DFT results

Calculations on the recoil ejection of F from the surface of (111) face of silicon with F at a coverage of 7.8 nm⁻² substituting for Cl in an original termination of one Cl per outermost atom (PKA: outermost F with 1 F–Si bond to the surface, E_PKA = 6.741 eV, direction: outward normal, cell: 1.15 nm², temperature: 0 K, one trajectory) with r2SCAN molecular dynamics yield a force pulling the F back (at 6.85 fs) of 4.35 eV/Å, a force pulling the F back (at 15.34 fs) of 3.19 eV/Å, a force pulling the F back (at 26.68 fs) of 1.81 eV/Å, a force pulling the F back (at 39.22 fs) of 1.03 eV/Å and a force pulling the F back (at 58.15 fs) of 0.39 eV/Å.
With r2SCAN molecular dynamics, we obtain for the recoil ejection of F from the surface of rearranged form of amorphous InGaZnO4 with OH, then modified (added HF: 0.9 per nm²) (kick along the outward normal to the F atom, which has 1 F-Ga bond to the surface and lies 0.22 Å below the highest atom, 1.16 nm² cell at 0 K, one trajectory after a recoil of 5.699 eV) (remark: the fragment may still share charge with the slab where its flight was stopped; a learned potential made the glass) a force pulling the F back (at 7.27 fs) of 2.30 eV/Å, a force pulling the F back (at 15.44 fs) of 2.14 eV/Å, a force pulling the F back (at 24.42 fs) of 1.56 eV/Å, a force pulling the F back (at 33.42 fs) of 1.00 eV/Å, a force pulling the F back (at 45.42 fs) of 0.59 eV/Å and a force pulling the F back (at 57.42 fs) of 0.25 eV/Å.